LDA run on monoclinic Ta2ZrPtSe8 in C2 (remark: doubtful: it includes the strain energy of another functional's geometry) finished: enthalpy of mixing ΔH_mix from the C2/c end members TaPtSe4 and TaZrSe4 = 41.08 meV/atom